Relaxed structures from a DFT study of these cases:
- F on N's site with added H near the interface of Si3N4 on the polar faces of GaN
- F on N's site near the interface of Si3N4 on the polar faces of GaN

They can include metastable forms and reference structures, such as a clean host or a free molecule. Learned potentials proposed many of the starting structures, and made any amorphous part.

A periodic cell (FGa75H22N145Si50, charge +2, net moment 1 μB), relaxed in r2SCAN:
293
Lattice="11.4786 0 0 -0.4415 11.4701 0 -0.2932 -0.2245 23.9293" pbc="T T T"
H 7.178 10.314 0.006
N 10.156 1.23 0.426
N 0.031 6.616 0.531
N 9.182 4.393 0.676
N 6.99 1.963 0.799
N 3.839 2.71 0.826
N 0.762 3.561 0.823
N 6.128 4.973 0.751
N 3.068 5.755 0.844
N 2.164 8.853 0.835
N 10.539 9.628 0.796
N 4.307 11.091 0.769
N 1.681 0.424 0.929
N 8.293 7.343 0.911
N 5.264 8.066 0.863
N 7.401 10.402 0.988
Ga 8.734 2.495 1.231
Ga 0.38 1.691 1.33
Ga 1.791 7.003 1.304
Ga 10.124 7.812 1.295
Ga 9.209 10.979 1.259
Ga 6.525 0.275 1.439
Ga 3.4 0.905 1.424
Ga 5.688 3.17 1.39
Ga 2.581 4.071 1.446
Ga 10.944 4.858 1.392
Ga 7.839 5.542 1.432
Ga 4.758 6.251 1.389
Ga 3.936 9.335 1.447
Ga 0.839 10.167 1.388
Ga 6.992 8.613 1.522
N 0.328 1.759 3.313
N 8.791 2.496 3.265
N 10.96 4.813 3.318
N 1.704 7.051 3.299
N 10.093 7.814 3.285
N 9.195 10.948 3.256
N 6.529 0.194 3.398
N 3.502 0.953 3.38
N 5.653 3.255 3.36
N 2.568 3.985 3.397
N 7.866 5.526 3.358
N 4.817 6.311 3.37
N 6.997 8.614 3.436
N 3.936 9.362 3.373
N 0.814 10.11 3.459
Ga 1.7 0.531 3.865
Ga 7.009 1.993 3.948
Ga -0.032 6.566 3.942
Ga 8.308 7.306 3.95
Ga 2.194 8.786 3.916
Ga 10.448 9.63 3.85
Ga 10.079 1.235 3.981
Ga 3.911 2.734 4.021
Ga 0.8 3.509 3.987
Ga 9.205 4.254 3.965
Ga 6.096 5.016 4.004
Ga 3.037 5.779 3.96
Ga 5.236 8.072 4.038
Ga 7.443 10.427 3.991
Ga 4.348 11.153 4.044
N 1.696 0.491 5.896
N 7.007 1.979 5.927
N 0.811 3.493 5.949
N 9.215 4.267 5.927
N 3.023 5.795 5.935
N -0.039 6.546 5.907
N 8.306 7.323 5.911
N 2.17 8.828 5.899
N 10.485 9.618 5.887
Ga 0.831 10.139 5.896
N 10.096 1.204 5.954
N 3.899 2.731 5.975
N 6.107 5.023 5.951
N 5.223 8.094 5.98
N 7.462 10.41 5.954
N 4.339 11.152 5.993
Ga 10.089 7.807 6.288
Ga 7.871 5.528 6.549
Ga 6.56 0.206 6.6
Ga 3.451 0.958 6.624
Ga 0.373 1.721 6.627
Ga 8.76 2.481 6.584
Ga 5.671 3.233 6.586
Ga 2.579 4.012 6.596
Ga 10.979 4.759 6.576
Ga 4.785 6.294 6.588
Ga 1.721 7.068 6.568
Ga 6.995 8.63 6.556
Ga 3.902 9.374 6.611
Ga 9.209 10.911 6.636
H 0.545 10.19 7.912
F 10.018 7.435 8.247
N 8.756 2.506 8.536
N 5.663 3.231 8.537
N 10.998 4.762 8.534
N 7.861 5.554 8.492
N 4.791 6.299 8.538
N 1.715 7.11 8.515
N 6.994 8.645 8.506
N 3.866 9.364 8.549
N 6.544 0.19 8.563
N 3.437 0.968 8.579
N 0.394 1.717 8.604
N 2.577 4.024 8.557
N 9.22 10.929 8.592
N 0.773 10.166 8.899
Ga 9.198 4.299 9.142
Ga 5.208 8.097 9.149
Ga 10.081 1.254 9.226
Ga 6.99 1.979 9.197
Ga 3.902 2.755 9.226
Ga 6.106 4.998 9.165
Ga 3.037 5.794 9.204
Ga 0.082 6.455 9.202
Ga 8.149 7.305 9.182
Ga 7.449 10.417 9.221
Ga 4.315 11.149 9.195
Ga 0.846 3.491 9.259
Ga 2.148 8.847 9.295
Ga 1.73 0.516 9.382
Ga 10.457 9.779 9.593
N 8.353 7.388 11.042
N 9.196 4.358 11.056
N 6.141 5 11.107
N 3.001 5.82 11.141
N -0.066 6.655 11.061
N 5.251 8.066 11.077
N 4.276 11.107 11.126
N 10.059 1.264 11.159
N 6.991 1.975 11.157
N 3.901 2.776 11.175
N 0.826 3.543 11.246
N 2.149 8.851 11.228
N 7.444 10.415 11.181
N 1.735 0.47 11.337
N 10.557 9.843 11.557
Ga 6.476 0.172 11.733
Ga 8.766 2.583 11.716
Ga 10.951 4.87 11.688
Ga 7.867 5.623 11.748
Ga 4.798 6.266 11.718
Ga 6.997 8.616 11.732
Ga 5.671 3.232 11.796
Ga 10.098 7.947 11.756
Ga 3.944 9.3 11.794
Ga 3.513 0.995 11.905
Ga 0.341 1.735 11.901
Ga 2.606 4.066 11.94
Ga 1.687 7.068 11.856
Ga 9.098 11.066 12.009
Ga 0.962 10.145 12.122
H 0.169 1.542 13.428
H 3.808 1.153 13.479
N 6.109 0.003 13.557
N 8.936 2.958 13.564
N 10.798 5.196 13.6
N 8.078 5.774 13.647
N 5.013 6.106 13.603
N 9.998 7.798 13.639
N 6.99 8.275 13.598
N 2.953 4.28 13.803
N 1.403 7.133 13.756
N 4.072 8.684 13.76
N 5.584 3.145 13.863
N 9.024 0.008 13.976
H -0.015 4.525 14.026
N 1.603 9.823 13.998
H 6.554 3.391 14.096
Si 9.148 4.574 14.105
Si 8.405 7.416 14.169
Si 5.502 7.607 14.211
H 4.274 9.615 14.16
Si -0.215 6.832 14.288
Si 4.56 4.651 14.365
H 0.45 2.656 14.471
Si 2.397 8.332 14.511
H 9.325 10.981 14.531
Si 5.581 1.332 14.586
Si 6.952 11.187 14.647
Si 8.823 1.734 14.744
N 0.554 3.404 15.161
N 7.242 1.384 15.297
Si 2.179 3.904 15.278
Si 0.903 10.6 15.281
N 1.519 0.809 15.509
N 10.674 10.64 15.686
N 3.377 2.733 15.845
N 9.207 4.326 15.766
N 4.651 0.447 15.909
N 10.098 1.839 15.923
N 5.7 7.642 15.916
N 8.474 7.859 15.865
N 6.586 10.168 15.934
N -0.383 6.785 16.027
N 4.715 4.83 16.091
Si 10.621 3.46 16.191
N 2.811 8.034 16.186
Si -0.103 0.802 16.292
Si 3.021 1.174 16.285
H 9.038 5.108 16.387
N 1.959 5.255 16.401
Si 7.043 8.584 16.453
Si 9.809 7.581 16.911
Si 4.384 7.921 16.918
N 1.293 10.026 16.913
Si 5.269 10.858 16.932
Si 4.545 3.336 16.986
H 6.429 2.055 17.07
Si 3.454 5.389 17.209
Si 0.509 5.747 17.165
Si -0.363 10.193 17.311
N 4.252 9.569 17.543
N 11.083 4.206 17.627
Si 2.516 9.163 17.619
N 5.699 2.351 17.724
H 6.813 6.038 17.843
N 2.59 1.348 17.929
N -0.143 0.312 18.01
N 10.306 8.909 17.951
N 9.4 6.427 18.095
N 4.073 6.689 18.111
N 6.86 0.111 18.177
N 3.5 3.995 18.2
N 7.091 8.758 18.161
H 2.044 0.606 18.341
N 0.61 6.743 18.597
H 8.741 2.137 18.662
Si 7.929 5.983 18.8
Si 2.672 2.725 18.935
Si 7.378 10.352 18.886
N 9.643 2.199 19.128
Si 10.066 3.879 19.063
Si 5.921 1.264 19.154
N 8.36 4.418 19.341
N 2.114 8.841 19.347
Si 10.36 0.677 19.419
Si 10.57 6.505 19.378
N 8.983 10.663 19.511
Si 6.506 8.115 19.724
Si 10.115 9.289 19.655
Si 4.283 6.268 19.832
Si 1.613 7.26 19.948
N 4.982 -0.078 19.955
N 1.3 3.019 19.966
N 3.811 2.292 20.122
N 10.933 4.972 20.086
N 5.434 4.893 20.172
N 2.571 5.85 20.277
N 7.501 6.852 20.255
N 9.905 7.762 20.326
N 4.899 7.914 20.281
N 6.645 9.743 20.322
N 6.403 2.462 20.372
Si 7.117 4.026 20.432
N 2.145 0.308 20.507
Si 1.134 4.647 20.608
N -0.024 9.878 20.613
Si 1.721 10.054 20.59
Si 4.898 3.358 20.749
Si 3.778 0.732 20.789
Si 4.786 9.723 20.803
Si 1.133 1.587 21.046
N 10.992 0.928 21.133
H -0.383 10.696 21.122
Si 8.695 7.367 21.471
H 0.169 8.227 21.527
N 0.711 7.362 21.57
N 3.142 9.865 21.685
Si 7.269 10.086 21.915
N 8.364 0.282 22.136
N 7.362 4.292 22.173
N 0.784 4.821 22.321
N 8.214 8.74 22.335
N 4.514 3.633 22.408
N 9.545 6.018 22.365
N 5.539 10.138 22.41
H 7.555 0.831 22.45
N 4.078 0.933 22.47
Si 9.801 1.258 22.47
N 1.671 2.28 22.541
N 10.12 3.029 22.511
H 5.496 6.122 22.562
Si -0.164 6.224 22.626
Si 8.968 4.388 22.822
Si 5.784 4.72 22.924
Si 4.058 10.823 22.943
Si 3.429 2.403 23.029
Si 0.381 3.343 23.026
H 1.909 8.655 23.739
H 10.208 9.393 23.7
H 7.939 7.273 23.828
H 5.013 7.887 23.771

A periodic cell (FGa75H22N145Si50, charge +3), relaxed in r2SCAN:
293
Lattice="11.4786 0 0 -0.4415 11.4701 0 -0.2932 -0.2245 23.9293" pbc="T T T"
H 7.176 10.302 0.011
N 10.155 1.232 0.426
N 0.03 6.619 0.534
N 9.182 4.397 0.681
N 6.99 1.965 0.804
N 3.839 2.714 0.826
N 0.76 3.566 0.826
N 6.128 4.978 0.753
N 2.162 8.855 0.847
N 10.54 9.63 0.807
N 4.307 11.092 0.769
N 3.066 5.76 0.856
N 8.294 7.346 0.916
N 5.268 8.069 0.868
N 1.679 0.428 0.966
N 7.4 10.4 0.993
Ga 8.734 2.499 1.224
Ga 0.373 1.7 1.329
Ga 1.786 7.004 1.309
Ga 10.124 7.811 1.294
Ga 9.206 10.983 1.254
Ga 6.525 0.275 1.434
Ga 3.408 0.91 1.421
Ga 5.687 3.175 1.385
Ga 2.58 4.072 1.444
Ga 10.945 4.865 1.395
Ga 7.838 5.546 1.435
Ga 4.759 6.254 1.387
Ga 3.939 9.338 1.445
Ga 0.839 10.167 1.391
Ga 6.995 8.613 1.532
N 0.321 1.77 3.315
N 8.789 2.5 3.265
N 10.96 4.825 3.329
N 1.696 7.05 3.312
N 10.092 7.817 3.292
N 9.192 10.953 3.258
N 6.53 0.195 3.398
N 3.51 0.958 3.38
N 5.654 3.26 3.359
N 2.567 3.987 3.399
N 7.867 5.535 3.368
N 4.816 6.314 3.373
N 3.941 9.363 3.373
N 7.003 8.613 3.45
N 0.814 10.113 3.495
Ga 1.703 0.551 3.842
Ga 10.437 9.632 3.843
Ga 7.007 1.996 3.938
Ga 2.205 8.779 3.914
Ga 10.076 1.24 3.976
Ga 3.913 2.74 4.015
Ga 0.798 3.518 3.983
Ga 9.204 4.256 3.959
Ga 6.095 5.021 3.999
Ga 3.037 5.779 3.955
Ga -0.04 6.577 3.958
Ga 8.317 7.31 3.964
Ga 5.238 8.073 4.037
Ga 7.44 10.432 3.988
Ga 4.349 11.156 4.039
Ga 0.836 10.153 5.821
N 1.698 0.504 5.887
N 7.004 1.982 5.923
N 9.213 4.267 5.925
N 3.02 5.797 5.936
N -0.053 6.564 5.949
N 8.323 7.332 5.949
N 2.17 8.832 5.902
N 10.488 9.63 5.891
N 10.093 1.207 5.958
N 3.899 2.737 5.973
N 0.807 3.501 5.95
N 6.108 5.027 5.951
N 5.224 8.095 5.983
N 7.461 10.413 5.959
N 4.339 11.153 5.991
Ga 10.095 7.838 6.328
Ga 7.871 5.525 6.537
Ga 6.556 0.21 6.592
Ga 3.451 0.961 6.607
Ga 0.374 1.724 6.611
Ga 8.753 2.483 6.57
Ga 5.669 3.236 6.578
Ga 2.578 4.014 6.589
Ga 10.973 4.76 6.568
Ga 4.784 6.295 6.582
Ga 1.726 7.075 6.568
Ga 6.989 8.635 6.555
Ga 3.9 9.376 6.604
Ga 9.209 10.912 6.612
H 0.594 10.136 7.874
N 8.749 2.502 8.529
N 5.662 3.229 8.532
N 10.984 4.777 8.528
N 7.874 5.55 8.482
N 4.793 6.294 8.536
N 1.721 7.105 8.518
F 10.092 7.816 8.481
N 6.989 8.644 8.508
N 3.867 9.363 8.546
N 6.544 0.19 8.559
N 3.441 0.963 8.569
N 0.385 1.711 8.597
N 2.572 4.018 8.554
N 9.213 10.895 8.592
N 0.779 10.135 8.869
Ga 9.196 4.293 9.143
Ga 5.2 8.091 9.148
Ga 10.066 1.275 9.216
Ga 6.981 1.978 9.197
Ga 3.902 2.753 9.223
Ga 6.102 4.992 9.163
Ga 3.043 5.783 9.204
Ga 0.102 6.44 9.202
Ga 8.107 7.284 9.178
Ga 7.422 10.411 9.226
Ga 4.316 11.145 9.193
Ga 0.845 3.49 9.255
Ga 2.171 8.826 9.302
Ga 1.747 0.523 9.359
Ga 10.526 10.02 9.609
N 8.36 7.393 11.022
N 10.056 1.24 11.149
N 9.197 4.35 11.053
N 6.143 4.994 11.104
N 3.001 5.808 11.139
N -0.064 6.653 11.051
N 5.249 8.056 11.074
N 4.27 11.1 11.122
N 6.99 1.97 11.154
N 3.897 2.763 11.171
N 0.823 3.532 11.241
N 2.155 8.835 11.226
N 7.431 10.407 11.18
N 1.716 0.444 11.308
N 10.534 9.785 11.475
Ga 6.464 0.174 11.738
Ga 8.762 2.574 11.717
Ga 10.953 4.86 11.688
Ga 7.867 5.616 11.745
Ga 4.798 6.258 11.721
Ga 6.991 8.606 11.733
Ga 5.666 3.223 11.8
Ga 10.092 7.899 11.77
Ga 3.951 9.295 11.802
Ga 3.498 0.981 11.904
Ga 0.339 1.723 11.894
Ga 2.608 4.054 11.944
Ga 1.693 7.053 11.861
Ga 9.069 11.054 12.012
Ga 0.98 10.123 12.116
H 0.176 1.509 13.418
H 3.728 1.121 13.469
N 6.11 0.014 13.562
N 8.947 2.953 13.557
N 10.802 5.198 13.594
N 8.088 5.775 13.637
N 5.017 6.103 13.602
N 10.001 7.808 13.64
N 6.991 8.271 13.594
N 2.954 4.281 13.801
N 1.404 7.129 13.753
N 4.071 8.685 13.758
N 5.585 3.137 13.866
N 9.034 -0.008 13.966
H -0.011 4.527 14.026
N 1.586 9.816 13.985
H 6.556 3.39 14.092
Si 9.155 4.572 14.101
Si 8.404 7.417 14.174
Si 5.502 7.604 14.214
H 4.274 9.613 14.166
Si -0.211 6.831 14.294
Si 4.56 4.65 14.37
H 0.457 2.65 14.475
Si 2.396 8.328 14.512
H 9.335 10.972 14.535
Si 5.607 1.339 14.611
Si 6.958 11.18 14.646
Si 8.838 1.733 14.743
N 0.555 3.408 15.153
N 7.264 1.379 15.3
Si 2.181 3.905 15.279
Si 0.9 10.601 15.277
N 1.524 0.808 15.505
N 10.672 10.642 15.681
N 3.381 2.736 15.843
N 9.209 4.324 15.76
N 4.661 0.454 15.91
N 10.108 1.839 15.917
N 5.7 7.643 15.915
N 8.474 7.857 15.864
N 6.589 10.165 15.933
N -0.384 6.784 16.026
N 4.716 4.831 16.091
Si 10.625 3.46 16.191
N 2.811 8.035 16.181
Si -0.097 0.802 16.297
Si 3.025 1.176 16.285
H 9.031 5.1 16.385
N 1.96 5.257 16.398
Si 7.043 8.583 16.458
Si 9.808 7.579 16.915
Si 4.383 7.921 16.918
N 1.291 10.021 16.903
Si 5.274 10.858 16.937
Si 4.547 3.338 16.991
H 6.442 2.068 17.084
Si 3.453 5.391 17.211
Si 0.51 5.747 17.168
Si -0.365 10.19 17.308
N 4.251 9.571 17.538
N 11.085 4.206 17.626
Si 2.514 9.165 17.619
N 5.701 2.356 17.728
H 6.813 6.038 17.846
N 2.592 1.349 17.927
N 10.304 8.909 17.949
N -0.139 0.31 18.008
N 9.4 6.424 18.095
N 4.071 6.692 18.11
N 6.859 0.112 18.178
N 3.498 3.997 18.199
N 7.091 8.759 18.162
H 2.053 0.605 18.343
N 0.61 6.744 18.596
H 8.735 2.138 18.676
Si 7.929 5.982 18.804
Si 2.674 2.725 18.937
Si 7.378 10.353 18.889
N 9.647 2.199 19.123
Si 10.067 3.879 19.064
Si 5.919 1.264 19.159
N 8.362 4.418 19.343
N 2.113 8.844 19.345
Si 10.362 0.677 19.418
Si 10.57 6.505 19.379
N 8.984 10.664 19.509
Si 6.507 8.115 19.727
Si 10.115 9.289 19.656
Si 4.283 6.269 19.834
Si 1.613 7.262 19.948
N 4.983 -0.08 19.957
N 1.304 3.02 19.97
N 3.818 2.29 20.118
N 10.935 4.972 20.086
N 5.435 4.894 20.173
N 2.571 5.852 20.277
N 7.502 6.853 20.258
N 9.905 7.763 20.326
N 4.899 7.915 20.28
N 6.647 9.743 20.325
N 6.406 2.462 20.377
Si 7.119 4.027 20.435
N 2.145 0.31 20.506
Si 1.137 4.649 20.609
N -0.024 9.88 20.612
Si 1.72 10.056 20.59
Si 3.778 0.731 20.79
Si 4.9 3.358 20.75
Si 4.787 9.722 20.805
Si 1.133 1.588 21.048
N 10.991 0.93 21.132
H -0.384 10.696 21.122
Si 8.696 7.369 21.474
H 0.168 8.229 21.526
N 0.711 7.364 21.57
N 3.141 9.866 21.686
Si 7.27 10.087 21.918
N 8.363 0.283 22.136
N 7.362 4.295 22.176
N 0.786 4.823 22.323
N 8.216 8.741 22.341
H 7.551 0.836 22.433
N 4.513 3.636 22.409
N 9.547 6.021 22.369
N 5.539 10.137 22.413
N 4.076 0.935 22.471
Si 9.799 1.261 22.465
N 1.668 2.277 22.546
N 10.119 3.032 22.514
H 5.494 6.127 22.564
Si -0.163 6.226 22.625
Si 8.968 4.392 22.824
Si 5.784 4.724 22.923
Si 4.059 10.824 22.941
Si 3.428 2.405 23.028
Si 0.379 3.346 23.026
H 10.215 9.395 23.71
H 7.937 7.28 23.833
H 5.024 7.892 23.777
H 1.903 8.656 23.751

A periodic cell (FGa75H22N145Si50, charge +1), relaxed in r2SCAN:
293
Lattice="11.4786 0 0 -0.4415 11.4701 0 -0.2932 -0.2245 23.9293" pbc="T T T"
H 7.19 10.331 0.004
N 10.162 1.234 0.426
N 0.039 6.62 0.526
N 9.186 4.397 0.671
N 6.997 1.968 0.796
N 3.848 2.713 0.827
N 0.771 3.562 0.82
N 6.138 4.976 0.751
N 3.084 5.756 0.829
N 2.177 8.859 0.815
N 10.547 9.635 0.783
N 4.314 11.095 0.771
N 1.691 0.43 0.898
N 8.302 7.348 0.908
N 5.271 8.07 0.861
N 7.409 10.41 0.987
Ga 8.739 2.501 1.241
Ga 0.392 1.69 1.331
Ga 1.809 7.01 1.291
Ga 10.134 7.822 1.296
Ga 9.219 10.983 1.266
Ga 6.532 0.282 1.445
Ga 3.402 0.908 1.429
Ga 5.697 3.176 1.4
Ga 2.591 4.077 1.447
Ga 10.95 4.857 1.387
Ga 7.848 5.549 1.435
Ga 4.768 6.254 1.395
Ga 0.851 10.173 1.375
Ga 7 8.62 1.519
Ga 3.942 9.338 1.452
N 0.341 1.757 3.309
N 8.799 2.509 3.267
N 10.969 4.808 3.303
N 1.731 7.062 3.277
N 10.109 7.825 3.279
N 9.205 10.955 3.256
N 6.537 0.204 3.399
N 3.507 0.959 3.381
N 5.664 3.267 3.365
N 2.58 3.992 3.394
N 7.88 5.537 3.356
N 4.834 6.316 3.371
N 7.004 8.624 3.427
N 3.943 9.367 3.374
N 0.828 10.116 3.417
Ga 1.706 0.522 3.878
Ga -0.004 6.562 3.908
Ga 2.192 8.8 3.919
Ga 10.475 9.646 3.853
Ga 10.087 1.245 3.984
Ga 7.019 2.003 3.96
Ga 3.921 2.74 4.028
Ga 0.811 3.511 3.986
Ga 9.216 4.27 3.979
Ga 6.117 5.029 4.022
Ga 3.053 5.787 3.963
Ga 8.318 7.32 3.951
Ga 5.247 8.081 4.045
Ga 7.45 10.433 3.995
Ga 4.355 11.159 4.048
N 0.005 6.531 5.839
N 1.704 0.495 5.897
N 10.098 1.222 5.948
N 7.016 1.995 5.931
N 0.827 3.492 5.943
N 9.227 4.293 5.937
N 3.047 5.794 5.933
N 8.326 7.353 5.898
N 2.178 8.831 5.899
N 10.504 9.639 5.882
N 7.46 10.423 5.947
N 3.917 2.738 5.98
N 6.142 5.044 5.967
N 5.237 8.103 5.981
Ga 0.85 10.147 5.979
N 4.342 11.157 5.993
Ga 10.131 7.806 6.235
Ga 6.561 0.221 6.604
Ga 3.458 0.966 6.633
Ga 0.374 1.726 6.63
Ga 8.768 2.506 6.597
Ga 5.688 3.256 6.603
Ga 2.591 4.014 6.601
Ga 11.001 4.768 6.581
Ga 7.903 5.579 6.603
Ga 4.805 6.304 6.6
Ga 1.733 7.059 6.563
Ga 7.009 8.643 6.582
Ga 3.913 9.375 6.621
Ga 9.201 10.93 6.641
H 0.385 10.085 7.928
F 10.255 7.208 8.042
N 8.751 2.547 8.544
N 5.674 3.275 8.549
N 11.031 4.714 8.542
N 7.925 5.688 8.538
N 4.804 6.308 8.544
N 1.741 7.082 8.51
N 6.958 8.682 8.517
N 6.51 0.228 8.561
N 3.405 0.958 8.583
N 0.389 1.699 8.597
N 2.586 4.016 8.558
N 3.842 9.364 8.555
N 9.173 10.986 8.575
N 0.665 10.09 8.904
Ga 9.2 4.35 9.145
Ga 10.069 1.262 9.222
Ga 6.988 2.007 9.198
Ga 3.908 2.751 9.225
Ga 6.17 5.063 9.171
Ga 3.059 5.785 9.204
Ga 0.117 6.411 9.208
Ga 8.39 7.561 9.232
Ga 5.218 8.103 9.157
Ga 7.415 10.449 9.204
Ga 4.293 11.149 9.193
Ga 0.859 3.46 9.262
Ga 2.112 8.835 9.28
Ga 1.674 0.446 9.36
Ga 10.244 9.576 9.516
N 9.187 4.357 11.067
N 6.129 4.995 11.116
N 2.995 5.811 11.145
N -0.076 6.643 11.065
N 8.309 7.371 11.127
N 5.23 8.066 11.089
N 4.261 11.102 11.126
N 10.049 1.263 11.159
N 6.983 1.974 11.16
N 3.89 2.763 11.175
N 2.127 8.84 11.22
N 7.421 10.416 11.176
N 1.714 0.445 11.319
N 0.823 3.529 11.252
N 10.519 9.808 11.531
Ga 6.462 0.171 11.728
Ga 8.759 2.581 11.715
Ga 10.944 4.86 11.688
Ga 4.791 6.265 11.719
Ga 6.977 8.615 11.747
Ga 5.659 3.229 11.785
Ga 7.848 5.621 11.757
Ga 10.066 7.93 11.778
Ga 3.918 9.295 11.785
Ga 3.487 0.979 11.891
Ga 0.331 1.718 11.892
Ga 2.6 4.056 11.937
Ga 1.673 7.058 11.853
Ga 9.095 11.046 11.973
Ga 0.905 10.121 12.083
H 0.174 1.532 13.425
H 3.786 1.143 13.469
N 6.094 -0.002 13.557
N 8.926 2.951 13.57
N 10.787 5.186 13.606
N 5 6.106 13.609
N 6.975 8.283 13.625
N 8.058 5.762 13.672
N 9.991 7.786 13.666
N 2.947 4.271 13.805
N 1.397 7.118 13.761
N 4.055 8.68 13.765
N 5.573 3.139 13.865
N 9.009 0.003 13.971
H -0.026 4.515 14.026
N 1.58 9.81 13.99
H 6.546 3.383 14.09
Si 9.135 4.567 14.111
Si 8.391 7.406 14.175
Si 5.489 7.607 14.217
H 4.255 9.615 14.156
Si -0.222 6.82 14.293
Si 4.554 4.647 14.362
H 0.444 2.649 14.469
Si 2.382 8.328 14.507
H 9.309 10.971 14.515
Si 5.573 1.327 14.582
Si 6.94 11.178 14.64
Si 8.814 1.721 14.74
N 0.549 3.391 15.167
N 7.231 1.376 15.298
Si 2.174 3.897 15.276
Si 0.892 10.591 15.273
N 1.512 0.8 15.511
N 10.665 10.634 15.688
N 3.369 2.726 15.85
N 9.203 4.319 15.775
N 4.643 0.442 15.912
N 10.088 1.831 15.926
N 5.688 7.636 15.925
N 8.464 7.85 15.876
N 6.576 10.164 15.937
N -0.386 6.775 16.036
N 4.71 4.822 16.092
Si 10.614 3.45 16.192
N 2.8 8.031 16.19
Si -0.111 0.796 16.289
Si 3.013 1.166 16.285
H 9.042 5.107 16.388
N 1.955 5.246 16.405
Si 7.033 8.579 16.452
Si 9.804 7.576 16.912
Si 4.372 7.918 16.92
N 1.286 10.025 16.913
Si 5.262 10.854 16.929
Si 4.54 3.329 16.985
H 6.419 2.045 17.063
Si 3.45 5.383 17.208
Si 0.505 5.739 17.167
Si -0.369 10.189 17.31
N 4.244 9.567 17.547
N 11.08 4.197 17.63
Si 2.507 9.161 17.616
N 5.695 2.346 17.723
H 6.81 6.036 17.845
N 2.586 1.341 17.932
N -0.148 0.308 18.011
N 10.304 8.905 17.953
N 9.398 6.424 18.1
N 4.065 6.684 18.113
N 6.858 0.108 18.178
N 3.498 3.99 18.202
N 7.085 8.756 18.162
H 2.033 0.603 18.341
N 0.609 6.735 18.601
H 8.744 2.131 18.651
Si 7.927 5.981 18.802
Si 2.669 2.721 18.935
Si 7.375 10.348 18.885
N 9.638 2.195 19.133
Si 10.063 3.875 19.062
Si 5.921 1.26 19.151
N 8.357 4.415 19.34
N 2.11 8.838 19.348
Si 10.359 0.674 19.421
Si 10.569 6.501 19.38
N 8.98 10.659 19.514
Si 6.504 8.113 19.724
Si 10.114 9.286 19.655
Si 4.28 6.265 19.831
Si 1.611 7.256 19.948
N 4.98 -0.078 19.955
N 1.295 3.016 19.965
N 3.805 2.292 20.126
N 10.929 4.968 20.087
N 5.433 4.891 20.169
N 2.57 5.847 20.279
N 7.5 6.851 20.256
N 9.905 7.76 20.328
N 4.897 7.912 20.282
N 6.643 9.742 20.323
N 6.399 2.46 20.37
Si 7.115 4.022 20.432
N 2.145 0.305 20.51
Si 1.131 4.644 20.607
N -0.026 9.877 20.615
Si 1.72 10.052 20.591
Si 4.896 3.357 20.748
Si 3.777 0.731 20.791
Si 4.785 9.723 20.804
Si 1.133 1.586 21.048
N 10.992 0.926 21.135
H -0.384 10.695 21.123
Si 8.695 7.365 21.471
H 0.17 8.226 21.527
N 0.711 7.361 21.569
N 3.142 9.865 21.686
Si 7.269 10.086 21.915
N 8.365 0.281 22.14
N 7.365 4.289 22.17
N 0.784 4.821 22.318
N 8.214 8.739 22.332
N 4.519 3.633 22.407
N 9.546 6.018 22.364
N 5.539 10.139 22.409
H 7.559 0.826 22.469
N 4.081 0.933 22.47
Si 9.804 1.258 22.477
N 1.677 2.283 22.537
N 10.125 3.029 22.509
H 5.502 6.119 22.558
Si -0.163 6.225 22.629
Si 8.971 4.387 22.821
Si 5.789 4.718 22.927
Si 4.06 10.825 22.947
Si 3.434 2.403 23.032
Si 0.386 3.344 23.026
H 1.933 8.664 23.721
H 10.205 9.401 23.688
H 7.948 7.277 23.825
H 5.015 7.889 23.769
